DFT results

Q: What does PBEsol give for WRhPt (space group Imm2)?
A: The electronic density of states near the Fermi level (within about 0.2 eV) is 0.583 states/eV per atom, the mean Fermi speed is 5.756 10⁵ m/s, the Voigt–Reuss–Hill shear modulus is 160.1 GPa, the E<sub>VRH</sub> is 411.6 GPa, the VRH Poisson's ratio is 0.285 and the aggregate compressional wave velocity V<sub>P</sub> is 5.392 km/s.

Q: What does PBEsol give for a (11-20) film of PtAu3 (about 7 Å thick ({110} on the underlying cubic axes), with Ni for the outermost Au)?
A: The electronic density of states near the Fermi level (within about 0.2 eV) is 1.326 states/eV per atom, the spin polarisation of the electronic states near the Fermi level is -55.78 % and the highest spin magnetic moment among all atomic sites is 0.681 μ_B.

Q: What does PBEsol give for the (110) Ti<sub>2</sub>FeCoSb<sub>2</sub> surface (space group I-42d) (6.2 Å film)?
A: The electronic density of states near the Fermi level (within about 0.2 eV) is 0.813 states/eV per atom, the spin polarisation of the electronic states near the Fermi level is -29.26 % and the highest spin magnetic moment among all atomic sites is 1.589 μ_B.

Q: What does LDA give for a (11-20)-oriented slab of Pt<sub>7</sub>Ni<sub>2</sub> (about 7 Å thick ({211} on the underlying cubic axes))?
A: The electronic density of states near the Fermi level (within about 0.2 eV) is 1.873 states/eV per atom, the spin polarisation of the electronic states near the Fermi level is -30.16 % and the highest spin magnetic moment among all atomic sites is 0.820 μ_B.

Task: estimate the TM result for Pd<sub>2</sub>AgCu<sub>3</sub> (space group P4/mmm).
Answer: electronic density of states near the Fermi level (within about 0.2 eV) 0.248 states/eV per atom

Q: What does optB86b-vdW give for the (110) Ag<sub>3</sub>Cu surface (space group P4/mmm) (8.0 Å film) (remark: doubtful)?
A: The electronic density of states near the Fermi level (within about 0.2 eV) is 0.364 states/eV per atom.

Task: estimate the r²SCAN+D3(BJ) result for the (11-20) Zr<sub>4</sub>GeC<sub>2</sub>As surface (space group P-6m2) (6.7 Å film).
Answer: electronic density of states near the Fermi level (within about 0.2 eV) 0.514 states/eV per atom

Task: estimate the r²SCAN+SOC result for the (101) Y<sub>3</sub>CuZn<sub>2</sub> surface (space group P4/mmm) (13.2 Å film).
Answer: electronic density of states near the Fermi level (within about 0.2 eV) 0.814 states/eV per atom

Q: What does HSE06 give for the (100) MoSn<sub>5</sub> surface (space group I4/mcm) (3.6 Å film)?
A: The electronic density of states near the Fermi level (within about 0.2 eV) is 0.641 states/eV per atom.

Task: estimate the LDA result for the (100) La<sub>4</sub>Sn<sub>2</sub>O surface (space group I4/mmm) (4.8 Å film).
Answer: electronic density of states near the Fermi level (within about 0.2 eV) 1.261 states/eV per atom

Task: estimate the HISS result for SrCuPtGe<sub>2</sub> (space group I-4m2).
Answer: electronic density of states near the Fermi level (within about 0.2 eV) 0.380 states/eV per atom

Task: estimate the HSE06 result for HfPdCuGa (space group F-43m).
Answer: electronic density of states near the Fermi level (within about 0.2 eV) 0.246 states/eV per atom and mean Fermi speed 6.280 10⁵ m/s

Task: estimate the PBEsol result for a (010)-oriented slab of K<sub>2</sub>N<sub>2</sub>Cl (about 8 Å thick (on the ordered crystal's own axes)).
Answer: electronic density of states near the Fermi level (within about 0.2 eV) 0.629 states/eV per atom

Task: estimate the LDA result for the (100) Ni<sub>2</sub>AgSn surface (space group Ama2) (4.4 Å film).
Answer: electronic density of states near the Fermi level (within about 0.2 eV) 0.740 states/eV per atom

Q: What does optB88-vdW give for the (010) Rh<sub>3</sub>Zn<sub>2</sub>Al surface (space group Cmmm) (18.9 Å film)?
A: The electronic density of states near the Fermi level (within about 0.2 eV) is 0.399 states/eV per atom.

Task: estimate the EV93 result for a freestanding sheet of TaMoS<sub>2</sub>Se<sub>2</sub> (space group P2/m) (2 layers).
Answer: electronic density of states near the Fermi level (within about 0.2 eV) 0.521 states/eV per atom